First-principles data

Li₂MnV(P₂O₇)₂ (space group #1) / r2SCAN+U shifted to the HSE06 gap / real part of the refractive index at 589 nm with the electric field 42° off the b axis 1.68 / n(589 nm) at 34° from the a axis 1.80 / real part of the refractive index at 589 nm with the electric field 49° off the b axis 2.66
SrAl12O19 (space group P63mc) / DFT (r2SCAN) / m_n* parallel to the (001) plane 0.42 m_0 / electron mass parallel to the c-axis 0.55 m_0
Ba3MgPtO6 (space group R-3c) / DFT (r2SCAN) / electric field gradient V_zz at Ba 11.5 ×10²¹ V/m² / asymmetry parameter of the electric field gradient at Ba 0.32 / Ba quadrupolar coupling constant C_Q (absolute value) 65.8 MHz / highest nuclear quadrupole resonance frequency of barium 33.5 MHz / electric field gradient V_zz at Mg -1.30 ×10²¹ V/m² / asymmetry parameter of the electric field gradient at Mg 0.00
AgZnInF₆ (space group #163) / hybrid DFT (HSE06) / theoretical energy band gap 3.57 eV